Formula; Symmetry; Case; Functional; Remark; Result
ScPt₂Zn₃; No. 191; V_Zn×, 36-atom cell, from the pure elements; DFT (PBEsol); -; E_form 1.18 eV
In₂TeSe; No. 186; isolated sheet, 2 layers; DFT-LDA; doubtful; electron affinity (EA) 5.17 eV